Computed values

1. NaAuF4 (I4/mcm), neutral fluorine self-interstitial, supercell size: 24 atoms: DFT-PBE total spin moment per cell 0.990 μB, largest local magnetic moment (spin contribution) 0.308 μB